First-principles data

crystal, space group, case, theory, "V_cryst (AIMD, 400 K) [Å^3/atom]"
Zn2Ni(BF4)2F6, No. 147, "temperature: 400, phases: crystal", r2SCAN+rVV10, 11.63